Tin substituting for aluminum (Sn(Al)) (4-fold site) in Al₂CS (P3m1) (site fraction 1/18) was studied in PBEsol (remark: doubtful: the moment doesn't fit the electron count, so bands are partly filled on this k-mesh), where its total spin moment per cell equals 0.578 μ_B and its maximum site-projected spin moment equals 0.084 μ_B.

Within PBEsol, gold substituting for magnesium (Au(Mg)) (site 3 of 3) in ordered Mg₀.₈₇₅Zn₀.₁₂₅O (Cmmm) (7.14% Au substitution) is found to have a total spin moment per cell of 1 μ_B and a maximum site-projected spin moment of 0.484 μ_B.

Within PBE, arsenic substituting for selenium (As(Se)) (next to 2 Sn and 1 Zr) in ZrSnS₂Se₂ (Pm) (site fraction 1/8) (remark: doubtful) is found to have a total spin moment per cell of 0.189 μ_B and a maximum site-projected spin moment of 0.099 μ_B.

A neutral W vacancy (site 1 of 2) in WMoS3Se (P3m1) (36-atom cell) was studied in PBE (remark: doubtful), where its total spin moment per cell equals 0.171 μ_B and its maximum site-projected spin moment equals 0.030 μ_B.

Within PBEsol, a neutral Fe vacancy in L12 AlFe3 (Pm-3m) (32-atom cell) (remark: doubtful) is found to have a total spin moment per cell of 51.7 μ_B.

A neutral germanium-site vacancy (V(Ge)) (site 2 of 6) in ordered Sn₀.₂₅Si₀.₂₅Ge₀.₅ (P3m1) (36-site supercell) was studied in LDA (remark: doubtful), where its total spin moment per cell equals 0.398 μ_B and its maximum site-projected spin moment equals 0.078 μ_B.

Within PBEsol, titanium substituting for scandium (Ti(Sc)) in Sc₂O₂S (P6₃/mmc) (8.33% Ti substitution) (remark: doubtful: the moment doesn't fit the electron count, so bands are partly filled on this k-mesh) is found to have a total spin moment per cell of 0.877 μ_B and a maximum site-projected spin moment of 0.641 μ_B.

Within LAK, a neutral boron-site vacancy (V(B)) in Ga₂AlBN₄ (Pm) (32-site supercell) is found to have a total spin moment per cell of 3 μ_B and a maximum site-projected spin moment of 0.545 μ_B.

Silver substituting for silicon (Ag(Si)) in ordered Ge₀.₅Si₀.₅O₂ (Cmmm) (in-plane biaxial strain of -1.5%, (001)-oriented ({001} in the tetragonal setting), 1 of 8 sites doped) was studied in LDA, where its total spin moment per cell equals 1 μ_B and its maximum site-projected spin moment equals 0.318 μ_B.

Within PBEsol, neutral zirconium on the vanadium site (Zr(V)) in ZrVF₆ (I4/mmm) (32-site supercell) is found to have a total spin moment per cell of 1 μ_B and a maximum site-projected spin moment of 2.046 μ_B.

Vanadium substituting for silicon in willemite-II Si₃N₄ (I-43d) (site fraction 1/12) was studied in AM05, where its total spin moment per cell equals 1 μ_B and its maximum site-projected spin moment equals 0.945 μ_B.

Within PBEsol, arsenic substituting for sulfur (As(S)) (site 2 of 7) in Cd₅Zn₂S₇ (R3m) (4.76% As substitution) (remark: doubtful: the moment doesn't fit the electron count, so bands are partly filled on this k-mesh) is found to have a total spin moment per cell of 0.745 μ_B and a maximum site-projected spin moment of 0.181 μ_B.